Simulation summary

Compound & System & Functional & Remark & Apparent activation energy relative to the gas-phase reactant [eV] & Coverage-induced shift of the transition-state energy from its clean-surface value, both relative to the gas phase [eV] \\
\hline
CH$_3$CH$_2$I(ads) → CH$_3$CHI(ads) + H(ads) on Ir(111) at a CO precoverage of 7.8 nm⁻² & in-plane cell area 1.03 nm² & optB88-vdW//rev-vdW-DF2 & the same calculation in rev-vdW-DF2 missed its lab check on clean surfaces' barriers; the barrier may be too high, as the path starts above the reactants' lowest state; the layer rearranges into a higher form than its reference, and a lower one may exist & 0.83 & 1.14 \\